Simulation summary

| Crystal | Symmetry | System | Method | Remark | Result |
|---|---|---|---|---|---|
| ScNi6P4 | P-6m2, hexagonal | neutral vacant Ni site (11-fold site), 33-atom cell | HSE06 | - | near-Fermi-level density of states (DOS, window half-width ≈ 0.4 eV) 0.296 states/eV per atom |
| Nb6MnRh | Pm-3 | - | HSEsol | - | near-Fermi-level density of states (DOS, window half-width ≈ 0.4 eV) 0.579 states/eV per atom |
| Pt3ZrTeSe7 | P3m1, trigonal | neutral vacant Pt site (site 3 of 3), 36-atom cell | r2SCAN+D3(BJ) | - | near-Fermi-level density of states (DOS, window half-width ≈ 0.4 eV) 0.220 states/eV per atom |
| Sr4In2N | I41/amd, tetragonal | substitutional B on the N site, 1 in 4 | HSEsol | doubtful: a missing or small moment may come from starting with too little spin, or none | near-Fermi-level density of states (DOS, window half-width ≈ 0.4 eV) 0.515 states/eV per atom |
| YAg7Al5 | C2, monoclinic | neutral Ag-on-Al antisite defect (site 1 of 3), 26-atom cell | HSE06 | - | near-Fermi-level density of states (DOS, window half-width ≈ 0.4 eV) 0.271 states/eV per atom |
| Rh4CuNiAl6 | C2/m | - | r2SCAN | doubtful: the cells may differ in a second way, such as a distortion that only some of them made, so their differences needn't come from the stated change | near-Fermi-level density of states (DOS, window half-width ≈ 0.4 eV) 0.372 states/eV per atom |
| Mo7Ni | Im-3m, cubic | substitutional Co on the Ni site, 1 in 4 | PBEsol | - | near-Fermi-level density of states (DOS, window half-width ≈ 0.4 eV) 0.905 states/eV per atom; spin polarization ratio near the Fermi energy -2.60 %; largest local spin magnetic moment μ_spin 1.252 μB |
| Ni5Sb2 | P-1, triclinic | - | optB86b-vdW | - | near-Fermi-level density of states (DOS, window half-width ≈ 0.4 eV) 0.748 states/eV per atom |
| TaMoSe3Te | Pmm2 | Fe substituting for Mo (next to 4 Se and 2 Te), 12.5% Fe | HSE06 | doubtful: the cells may be in different spin or electronic states, so their differences needn't come from the stated change | near-Fermi-level density of states (DOS, window half-width ≈ 0.4 eV) 0.200 states/eV per atom |
| Mg5Sc6Al | Cmmm | - | PBEsol | - | near-Fermi-level density of states (DOS, window half-width ≈ 0.4 eV) 0.980 states/eV per atom |
| CaMg8Y3 | P3m1, trigonal | substitutional La on the Y site (next to 3 Ca, 12 Mg and 1 Y), 1 in 9 | BLYP | - | near-Fermi-level density of states (DOS, window half-width ≈ 0.4 eV) 0.993 states/eV per atom |
| La2PtNi4Sb3 | C222, orthorhombic | - | PBEsol | - | near-Fermi-level density of states (DOS, window half-width ≈ 0.4 eV) 0.741 states/eV per atom |
| CaPd4Ga2Al | R-3m, rhombohedral | neutral vacant Pd site (14-fold site), 32-atom cell | r2SCAN | - | near-Fermi-level density of states (DOS, window half-width ≈ 0.4 eV) 0.347 states/eV per atom |
| Ta2V3Ni | R-3m | neutral V vacancy, 24-atom cell | PBEsol | - | near-Fermi-level density of states (DOS, window half-width ≈ 0.4 eV) 1.162 states/eV per atom |
| NbPd4 | I4/m, tetragonal | neutral vacant Pd site, 40-atom cell | r2SCAN | - | near-Fermi-level density of states (DOS, window half-width ≈ 0.4 eV) 0.705 states/eV per atom |
| Ta3S4 | P63/m | Se substituting for S (6-fold site), 1 in 16 | GAM | - | near-Fermi-level density of states (DOS, window half-width ≈ 0.4 eV) 0.355 states/eV per atom |